DFT results

Formula & Symmetry & Theory & Real part of the dielectric function at 633 nm & Imaginary part of the dielectric constant at a wavelength of 633 nm \\
\hline
Al$_{3}$Co & P4$_{2}$/mnm & DFT (r2SCAN) & 9.1 & 17 \\
SnLa$_{4}$Sb$_{2}$ & I-42d & r2SCAN+rVV10 & 5.9 & 8.4 \\
Rh$_{3}$ZrSc$_{2}$Ge$_{3}$ & Amm2 & DFT (r2SCAN) & 6.2 & 15 \\
Ag$_{2}$Ca$_{2}$Ge & C2/c & DFT (r2SCAN) & -5.0 & 21 \\